With vdW-DF2, we obtain for BCl3/NH-terminated TiN(111), NH filling the next N layer (1.08 intact molecules per nm²) (remark: an idealized termination) a minimum B-N distance between adsorbate B and surface N of 1.55 angstrom.
With PBEsol ΔSCF on HSE06 geometries, we obtain for a Si atom (bonded to 4 C at 1.78 to 1.94 Å; 1.8 Å from the defect's centre; 1.3 Å into the 4H-SiC from the interface at the C face (000-1) of 4H-SiC) at a C dangling bond (backed by three Si) (charge -1; 0.8 Å into the 4H-SiC from the interface at the C face (000-1) of 4H-SiC) in a stack of SiO2 on the polar faces of 4H-SiC (model 2) (remark: atoms' shifts narrowly missed their lab check; one small model of the interface; the frozen core made Si's shifts 12% too large in test molecules) a XPS binding-energy shift of Si 2p from the same atom's defect-free value of -0.93 eV, an initial-state Si 2p binding energy shift relative to the same atom in the defect-free structure of -0.89 eV and a Si 2p chemical shift due to final-state effects, relative to the same atom in the defect-free system of -0.04 eV.
With DD-PBE0, we obtain for a molecule of N2 occupying an interstice in an amorphous oxide of In and Ga in the atomic ratio 1:5 (at a void-edge site hosting molecular N2 at q = 0, neither N coordinated to a metal, EF = EC, N2 gas reference) (remark: a learned potential made the glass; not checked against measurements; without dispersion; one site in one model) a charged-state formation energy (q = 0) of 1.88 eV.
With r²SCAN + a Boltzmann size-effect model, we obtain for NiAs-type PtBi (P63/mmc) ((10-10) top surface, current along [-12-10], single crystal with fully diffuse surfaces) (remark: not checked against measurements; its bulk resistivity comes from a calculation that missed its lab check) a resistivity of a 5 nm wide square wire at 295 K of 29.4 uOhm cm, a resistivity of a 10 nm wide square wire at 295 K of 19.5 uOhm cm and a resistivity of a 20 nm wide square wire at 295 K of 14.7 uOhm cm.
Calculations on gaseous FeCp(SiH3)(CO)⁻ (anion of: carbonyl(cyclopentadienyl)(silyl)iron) with ωB97M-V//ωB97X-D3(BJ) yield a spin degeneracy of the electronic ground state of 2.
Calculations on the decomposition of adsorbed Al(N(CH3)2)3I to adsorbed Al(N(CH3)2)2I and adsorbed N(CH3)2 on Al3Sc(111) terminated by both Al and Sc with r²SCAN+rVV10//rev-vdW-DF2 (remark: the same calculation in rev-vdW-DF2 missed its lab check) yield an activation barrier relative to the adsorbed reactant of 0.62 eV.
With DFT-HSE06, we obtain for a near-interface O vacancy with incorporated F in the HfO2/Si(001) stack (0.3 Å into the amorphous HfO2 from interface 1, the upper (001) face of Si against HfO2) (remark: one site in one model; the defect moves or rebonds away from this site; a nearby site is lower; not checked against measurements) a binding energy (positive if bound) relative to interstitial F 6.0 Å into the amorphous HfO2 (Fermi level at the VBM of Si) of 2.17 eV, a binding energy (positive if bound) relative to interstitial F 6.0 Å into the amorphous HfO2 (Fermi level at mid-gap of Si) of 1.05 eV and a binding energy (positive if bound) relative to interstitial F 6.0 Å into the amorphous HfO2 (Fermi level at the CBM of Si) of -0.08 eV.
Calculations on a parallel bilayer of CdI2-type PbCl2 on InSe midway between AbbA BcA and AbbA CaB stacking (stacking listed bottom to top, anions in uppercase, layers strained to a common in-plane lattice constant) with optB86b-vdW (remark: not checked against measurements; sensitive to the choice of valence shells) yield a stacking energy ΔE referenced to AbbA BcA of 15.38 meV per unit cell and a vdW gap d_vdW (atomic plane to atomic plane) of 3.096 angstrom.
Calculations on an In atom (bonded to 5 O at 2.08 to 2.16 Å) in amorphous 1:3:2 indium-gallium-zinc oxide (pristine structure from quench run 7) with HSE06 on r²SCAN geometries (remark: such values missed their lab check, which had only other elements; a learned potential made the glass) yield a ¹¹⁵In nuclear quadrupole coupling constant (C_Q) of 274 MHz.
With HSE06-D3(BJ)//r²SCAN+rVV10, we obtain for the reaction O-H* + Ru(tmm)(CO)3 → O-Ru(CO)3(tmm·H)* (Ru(tmm)(CO)3 = tricarbonyl(trimethylenemethane)ruthenium) at a full inhibitor layer of acetic acid (bound by AcOH + OH* → C2H3O2* + H2O; 5.7 per nm²), less one molecule per cell, on OH-covered wurtzite CoO(0001) (5.7 bridging OH/nm²) as a model for the native oxide on Co (slab cell with a surface area of 1.40 nm²) (remark: not checked against measurements; other bonds change too) an E(adsorbed products) − E(separated reactants) of -0.82 eV.
With transition-state theory on optB88-vdW//r²SCAN+rVV10, we obtain for the reaction HfCp(OMe)3 → Hf(OMe)3* + C5H5* (HfCp(OMe)3 = (cyclopentadienyl)trimethoxohafnium) on Cu (111), bare (lateral cell area 0.88 nm², under 10 Pa of gas) (remark: r2SCAN+rVV10 missed its lab check on sticking probabilities; crowded by its periodic images; the product can fall back, so it assumes a further step that takes 1 s; with estimated vibrations) a log10(net TOF / s⁻¹) at 150 °C, without competing reactions of -1.9, a log10(net TOF / s⁻¹) at 250 °C, without competing reactions of -4.5, a log10(net TOF / s⁻¹) at 350 °C, without competing reactions of -6.4 and a log10(net TOF / s⁻¹) at 450 °C, without competing reactions of -7.8.
Calculations on a free-standing (112) film of 8 cation layers cut from tetragonal (P42/nmc) Hf0.5Zr0.5O2 (indexed on a 3.6 × 3.6 × 5.2 Å cell, Hf and Zr in alternate planes, at +3% biaxial strain, bare) with r²SCAN+rVV10 (remark: not checked against measurements; it may have no barrier to the lower form; only metastable) yield an absolute in-plane polar displacement of the cations with respect to the anions at mid-film of 0.038 angstrom and a mid-film cation–anion polar displacement (out-of-plane magnitude) of 0.000 angstrom.